Computed values

* zinc-blende GaP (F-43m), Au on Ga's site: DD-RSH-CAM minimum Au–P interatomic distance in charge state 0 2.37 Å, Au dopant offset from the lattice site at q = 0 0.15 Å, minimum Au–P interatomic distance in charge state -1 2.38 Å, Au dopant offset from the lattice site at q = -1 0.07 Å, minimum Au–P interatomic distance in charge state -2 2.36 Å, Au dopant offset from the lattice site at q = -2 0.06 Å
* tetragonal Al1 In1 P2 (P-4m2), Au at the In position (Au_{In}): DFT (r2SCAN) minimum Au–P interatomic distance in charge state +1 2.44 Å, Au dopant offset from the lattice site at q = +1 0.02 Å, minimum Au–P interatomic distance in charge state -1 2.45 Å, Au dopant offset from the lattice site at q = -1 0.03 Å, minimum Au–P interatomic distance in charge state -2 2.45 Å, Au dopant offset from the lattice site at q = -2 0.03 Å